Calculated properties

Compound; Symmetry; Case; Method; Remark; Result
the gas-phase dissociation GeH2(OMe)2⁺ → GeH(OMe)2 + H⁺; -; -; ωB97M-V//ωB97X-D3(BJ); not checked against measurements; dissociation energy at 0 K 7.46 eV
monoclinic HfO2; P21/c; interstitial N, charge -1, at a 3-fold site of O, C1 symmetry; RPBE at r2SCAN's lattice; the structure may be metastable in r2SCAN; bond length N-O (at the defect) 1.522 Å
rock-salt TiN(001) / bcc W(110) junction; -; listed from the bottom up, matched at 12:15 surface cells, strained by up to 1.7%, each crystal's close-packed rows turned from the last one's by 8°; r2SCAN; an idealized interface; "interlayer spacing (between the lower TiN and the upper W) 2.09 Å; shortest N-W distance (between the lower TiN and the upper W) 2.11 Å; shortest Ti-W distance (between the lower TiN and the upper W) 2.66 Å"
Ti2AlN; No. 194; neutral N vacancy (VN), removed N referred to the pure element; RPBE on rescaled r2SCAN geometries; not checked against measurements; defect formation energy 4.12 eV
aluminum nitride; -; H interstitial (H_i), net spin 0 μB at charge +1 and 1 μB at charge 0, in a metastable form at charge +1; DD-r2SCAN; one charge is never the lowest (negative U); "transition level above valence band (+1/0) 4.42 eV; transition level below conduction band (+1/0) 2.23 eV"
reaction Ir(EtCp)(cod)* → Ir(cod)* + (EtCp)* on Ir(111) precovered with 1.2 (EtCp) per nm²; -; 1.61 nm² cell, cod: 1,5-cyclooctadiene; r2SCAN+rVV10//rev-vdW-DF2; "the same calculation in rev-vdW-DF2 missed its lab check on clean surfaces' barriers; the barrier may be too high, as the path starts above the reactants' lowest state; the saddle is mainly another motion than the bond's breaking; it binds differently on the clean surface; the clean surface's value is doubtful"; energy of the transition state less that on the clean surface, both relative to the gas 0.46 eV
Ga-Zn-O in the amorphous phase (Ga:Zn at. ratio 5:1); -; "Ga atom (neighbours O at 1.83, 1.85, 1.88 and 2.03 Å; nearest metal Ga at 3.01 Å; 2.77 Å from the defect) at an O vacancy (charge +2; the missing O was bonded to 3 Ga and 1 Zn; nearest metals Ga at 2.1 Å, Ga at 2.3 Å, Ga at 2.8 Å, Zn at 2.9 Å and Ga at 3.1 Å)"; HSE06 ΔSCF on r2SCAN geometries; "not checked against measurements; a learned potential made the glass; includes a lasting rearrangement of the glass; without the cell's charged background, about 0.2 eV higher per unit of positive charge"; core-level Ga 2p binding-energy shift (relative to its element's mean in the defect-free film) 0.96 eV
beta-Ga2O3; C2/m; C migration by the interstitial mechanism, path: the lowest for long-range travel along one line, charge +4; PBEsol; "a rival form or path lies close; not checked against measurements"; "lowest principal value of the saddle's elastic dipole less the ground state's orientation average (positive if it expands the crystal) -3.9 eV; middle principal value of the saddle's elastic dipole less the ground state's orientation average (positive if it expands the crystal) -0.6 eV; highest principal value of the saddle's elastic dipole less the ground state's orientation average (positive if it expands the crystal) 3.8 eV"
ruthenium; No. 194; open step along [1-100] on the (0001) surface, unreconstructed, one layer high, from the vicinal (11-28) surface with terraces 5.4 Å wide, mean of two alternating steps, mean over the Ru atoms with 9 neighbours within 3.15 Å; PBEsol; -; "outward displacement from the bulk site (normal to the vicinal surface) -0.07 Å; mean change in its bond lengths from the bulk -1.8 %; centre of its occupied d states (relative to the Fermi level) -2.86 eV"
saddle point for the gas-phase BCl3 + NH3 → BCl2NH2 + HCl protonolysis reaction; -; singlet path; ωB97X-D3(BJ); -; "magnitude of the imaginary frequency 1012 cm-1; total Hirshfeld charge on the first reactant's atoms -0.27 e"
an isolated pair of neutral Ge and Cs atoms; -; lowest electronic state found, relative to the separate atoms; scalar-relativistic r2SCAN; not checked against measurements; "interaction energy (2.2 Å apart) 1.593 eV; interaction energy (2.4 Å apart) 0.308 eV; interaction energy (2.6 Å apart) -0.809 eV; interaction energy (2.8 Å apart) -1.436 eV"
reaction cyclo[CCHCHCHCH]* → cyclo[CCCHCHCH]* + H* on Si-terminated ZrSi2(021) (axes c < a < b); -; -; rev-vdW-DF2; not checked against measurements; reaction energy (each species adsorbed separately) -0.29 eV
the reaction Hf(CH3)2(Cp)* → Hf(CH3)(Cp)* + CH3* on Si-terminated HfSi(210) (axes b < c < a); -; -; harmonic transition-state theory on RPBE//rev-vdW-DF2; -; "log10 of the forward rate constant in s⁻¹ (200 °C) 4.1; log10 of the forward rate constant in s⁻¹ (300 °C) 5.6; log10 of the forward rate constant in s⁻¹ (400 °C) 6.7; log10 of the backward rate constant in s⁻¹ (300 °C, per site at unit coverages) 8.8"
hydroxylated m-ZrO2(-111) surface (4.5 bridging OH/nm²); -; "HfCl4 adsorbed on a full inhibitor layer of acetylacetone (enol) (bound by Hacac + OH* → C5H7O2* + H2O; 3.0 per nm²), less one molecule per cell,, 1.33 nm² cell, gas at 10 Pa"; transition-state theory on rev-vdW-DF2//r2SCAN+rVV10; "not checked against measurements; the reference layer relaxed to a lower form; with estimated vibrations"; log10 of the equilibrium fractional coverage by the intact molecule, ignoring reactions (250 °C) 0.0
In-Zn-O in the amorphous phase (In:Zn at. ratio 1:2); -; O atom (bonded to 2 In and 2 Zn at 1.92 to 2.16 Å), defect-free, quenched sample 1; HSE06 on r2SCAN geometries; "such values missed their lab check; a learned potential made the glass"; quadrupole coupling C_Q of ¹⁷O 1.97 MHz
InGaZnO4; P2/m; S on O's site, with its cations ordered, on the O site with 3 In + 1 Zn neighbours at a mean 2.12 Å, net spin 0 μB at charge +4 and 1 μB at charge +3; HSE06; "it has rearranged away from the named sites; one charge is never the lowest (negative U); an unsure charge correction; from an extrapolated curve; such barriers missed their lab check, and real ones can be far lower"; "classical capture barrier from the configuration-coordinate curves (electron capture at charge +4) 0.20 eV; Marcus capture barrier (electron capture at charge +4) 0.21 eV; Marcus capture barrier (hole capture at charge +3) 0.01 eV"
isolated neutral S–Sr atom pair; -; lowest electronic state found, relative to the separate atoms; scalar-relativistic r2SCAN; not checked against measurements; "interaction energy (0.5 Å apart) 1192.0 eV; interaction energy (0.6 Å apart) 675.3 eV; interaction energy (0.7 Å apart) 419.9 eV; interaction energy (0.8 Å apart) 276.1 eV; interaction energy (0.9 Å apart) 184.6 eV; interaction energy (1 Å apart) 122.9 eV"
AlF adsorbed on Al/Rh-terminated RhAl(110); -; -; rev-vdW-DF2; -; "zero-point energy change on adsorption 0.05 eV; net Bader charge on the adsorbate 0.93 e; work function change on adsorption (one adsorbate per 1.01 nm²) 0.42 eV; highest harmonic wavenumber of the adsorbate 829 cm-1"
P21/c HfO2 co-doped with 12.5% Nb on the cation sublattice and 6.25% N on the anion sublattice; -; stress-free, one quasi-random Hf28Nb4O60N4 cell; r2SCAN+rVV10; not checked against measurements; energy relative to the polar Pca21 phase -55.7 meV per formula unit
normal spinel magnesium aluminate; -; Cl dopant on an O site (ClO); HSE06; "a further charge may be stable; this method missed its lab check"; "highest stable charge 1 e; lowest stable charge 0.00 e"
In-Ga-Zn oxide (amorphous, 2:1:1 metal atomic ratio); -; "In atom (bonded to 5 O; to 6 O without the defect; 2.45 Å from the defect) at an O vacancy (charge +2; the missing O was bonded to 2 In and 1 Ga; nearest metals In at 2.3 Å, Ga at 2.4 Å, In at 2.4 Å, In at 2.7 Å and Ga at 3.5 Å)"; LAK on r2SCAN geometries; "such values missed their lab check, which had only other elements; a learned potential made the glass; includes a lasting rearrangement of the glass"; quadrupole coupling C_Q of ¹¹⁵In 123 MHz
ligand-exchange pathway from SiHCl3 + Al(C2H5)3 to SiHCl2CH2CH3 + Al(C2H5)2Cl in the gas phase; -; -; ωB97X-D3(BJ); -; "activation entropy at 298 K and 1 bar (from separated reactants, singlet path) -205.0 J/(mol K); zero-point contribution to the activation enthalpy (from separated reactants, singlet path) 9.3 kJ/mol"
reaction 4 RuSi(s) + Ru(Me-amd)2(CO)2(g) → Si3N4(s) + SiO2(s) + 5 Ru(s) + 11/2 C(s) + 9/2 CH4(g); -; Me-amd: N,N'-dimethylacetamidinate; RPBE//rev-vdW-DF2; this method missed its lab check, putting depositions too far uphill; "electronic reaction energy -9.38 eV; reaction free energy with each gas at 1 bar (200 °C) -10.67 eV; reaction free energy with each gas at 1 bar (300 °C) -10.87 eV; reaction free energy with each gas at 1 bar (400 °C) -11.06 eV"
Bi-doped 4H-SiC (P6₃mc, 1.56% of Si sites substituted, 7.6×10²⁰ cm⁻³); -; periodic array of neutral dopants, site beside 4 C (quasi-cubic), at the undoped r2SCAN lattice, site symmetry 3m, no spin-orbit coupling; LAK on r2SCAN geometries; "not checked against measurements; another form is close in energy, and other methods may prefer it"; "mean energy of the minority-spin Bi s level in the conduction band (above the valence band edge) 3.07 eV; bottom of the minority-spin Bi s level in the conduction band (above the valence band edge) 2.66 eV; top of the minority-spin Bi s level in the conduction band (above the valence band edge) 3.30 eV; filling of the minority-spin Bi s level in the conduction band 21 %; share on Bi of the minority-spin Bi s level in the conduction band 29 %"
amorphous In-Ga-Zn oxide (In:Ga:Zn = 5:1:3); -; "In atom (bonded to 5 O and 1 H; to 5 O without the defect; 2.29 Å from the defect) at interstitial H (charge -1; as H on metal; nearest metals In at 2.0 Å, In at 2.1 Å, In at 2.3 Å, Zn at 2.8 Å and Ga at 3.4 Å)"; LAK on r2SCAN geometries; "such values missed their lab check, which had only other elements; a learned potential made the glass; usually not the lowest form at this charge"; quadrupole coupling C_Q of ¹¹⁵In -156 MHz
cubic strontium titanate; No. 221; As dopant on a Ti site (AsTi), with the pure elements as reservoirs; rev-vdW-DF2 with HSE06 band edges; not checked against measurements; "formation energy with Fermi level in mid gap 5.50 eV; most stable charge with Fermi level in mid gap 1 e"
bare TiN (100) substrate; -; "C atom (bonded to 3 H and C; one of 2 alike) of intact adsorbed AlMe2(OiPr), coverage 0.86 per nm²"; r2SCAN ΔSCF on r2SCAN+rVV10 geometries; "its lab check passed, but had no case like this; the hole is probably overscreened in this small cell"; core-level C 1s binding energy (from the Fermi level, calibrated to one measured line) 286.05 eV
the reaction WOI2* → WOI* + I* on Si-terminated tetragonal WSi2(112); -; -; rev-vdW-DF2; "this method puts whole depositions too far uphill; the surface itself rearranges"; reaction energy (each species adsorbed separately) -0.59 eV
gaseous Ag(NMe2); -; -; ωB97M-V//PBE0-D3(BJ); -; ground-state spin multiplicity 1
amorphous Al2O3 with 7.2 OH per nm²; -; "C atom (in CH3; bonded to 3 H, and to O of the surface) of reacted CH2 (turned into CH3 (with H from the slab, on O)), coverage 0.90 per nm²"; r2SCAN+rVV10; "one small patch, and a learned potential made the glass; the surface is metastable, as it has a lower form; other products may be lower"; "bond length C-H 1.09 Å; bond length C-O (to the surface) 1.43 Å; height above the adsorbate-free surface's top heavy atom 0.1 Å"
4H-silicon carbide; -; O-O pair (O_i–O_C), 4H polytype, charge +2, on the C site with 4 Si at 1.88 to 1.90 Å; r2SCAN; such values missed their lab check; initial-state C 1s binding-energy shift from the perfect crystal (one atom 3.8 Å from the defect's centre) 0.83 eV
zinc blende GaN with Dy on 25% of the cation sites; -; stress-free, one quasi-random Ga36Dy12N48 cell; PBEsol; not checked against measurements; lattice constant a 4.678 Å